Computed values

Q: What does r2SCAN give for SrTaNO2 in I4cm?
A: The formation energy is -2.7 eV/atom.

Q: What does r2SCAN+SOC give for the point defect Cl(Te) in La3Te4 in No. 220 (1 in 16)?
A: The density of states within about 0.4 eV of the Fermi level is 0.734 states/eV per atom.

Task: estimate the r2SCAN+SOC result for the (0001) surface of Ba3RuN3 in P63/m (8.2 Å film).
Answer: work function 2.4 eV

Q: What does PBEsol give for the point defect Zn(Cd) in gamma-H2CdO2 (1 in 6)?
A: The substitution energy is -0.4 eV.